Computed values

formula; symmetry; system; functional; remark; surface energy [J/m2]
IrSbTe (010); #29; film 12.8 angstroms in thickness; DFT-LDA; doubtful: it includes the strain energy of another functional's geometry; 1.1